Computed values

crystal & symmetry & system & method & m$_{h}$* (harmonic average over directions) [m0] \\
\hline
W3MoSe8 & Pmm2 & at 1.5 GPa & GLLB-SC & 0.810 \\